We ran TASK on r²SCAN geometries on 4H-SiC (P63mc) with Ga on 0.781% of the Si sites (3.8×10²⁰ cm⁻³) (periodic array of neutral dopants, site beside 4 C (hexagonal), at the undoped r2SCAN lattice, site symmetry 3m, no spin-orbit coupling) (remark: the same calculation in HSE06 missed its lab check; another form is close in energy, and other methods may prefer it; the mass is rough, as the band is strongly mixed) and found that its optical m* for p-type carriers is 1.17 m₀ and its unscreened Drude plasma energy is 0.669 eV.